Within r2SCAN+rVV10, RP-structured Sr5Sn4O13 (Cmc21, zero stress, ideal RP cell axes, a ≤ b) (remark: not checked against measurements) is found to have a site-averaged Sn polar displacement δa of 0.002 Å, a site-averaged Sn polar displacement δb of 0.002 Å, an average polar displacement of Sn along c of 0.000 Å and a P_ionic from formal oxidation states of 1.4 μC/cm².